Computed values

According to DFT-LDA, WVSeTe3 (space group P3m1) (on the lattice of WMoSeTe3) (remark: doubtful) has a near-Fermi-level density of states (DOS, window half-width ≈ 0.2 eV) of 0.401 states/eV per atom and a spin polarization near the Fermi level of -28.03 %.